DFT results

Zn5HgSe3Te3 (P3m1), +6.75% shear strain between [11-20] and [1-100]
functional: DFT-r2SCAN
calculated smallest direct gap: 0.536 eV

CsAgAu₂Se₂ (C2/m, no. 12), (001) plane strained biaxially by -0.8%
functional: DFT-PBEsol
hole mass (harmonic mean over directions): 0.411 m_e
energy relative to the unstrained cell: 0.254 meV/atom
mean in-plane stress, positive in tension: -0.168 GPa

B1 rubidium fluoride, ε_[001] = -1%, uniaxial
functional: vdW-DF-C09
electron effective mass: 0.46 m_e

TaCu2Al5 (I4/mmm)
functional: DFT-r2SCAN
elastic constant C33: 134.3 GPa
elastic constant C44: 98.87 GPa
Poisson's ratio (Hill average): 0.311
longitudinal speed of sound in a polycrystal: 5.729 km/s
transverse speed of sound in a polycrystal: 3.003 km/s
elastic Debye temperature: 411.2 K

FeCo4Pt6Rh (Pmm2)
functional: SevenNet-l3i5 (machine-learned potential)
formation energy: -0.10 eV/atom

ordered In₀.₂₅Al₀.₇₅As₀.₅P₀.₅ (P3m1, no. 156), ε_[112̄0] = -0.5%, uniaxial
functional: DD-PBE0
calculated smallest direct gap: 2.240 eV

ordered Y₃Sc₀.₅In₀.₅N₄ (C2/m, no. 12), (001) plane strained biaxially by -1%
functional: DFT-r2SCAN
calculated smallest direct gap: 1.101 eV

Hg₂MgO₃ (Cmc2₁, no. 36)
functional: DFT-r2SCAN
lowest optical phonon at the zone centre (negative if imaginary): 33.08 cm⁻¹